{"formula": "Ta₆Ni₇", "sg": "R3̄m, rhombohedral", "xc": "PET-OMat-S (machine-learned potential)", "V/N [Å^3/atom]": 13.9}
{"formula": "NaAgIn₂Se₄", "sg": "Aem2, orthorhombic", "xc": "MS0", "remark": "doubtful: it includes the strain energy of another functional's geometry", "relative energy E_rel (reference: I4̄ ordering) [meV atom⁻¹]": 41.43}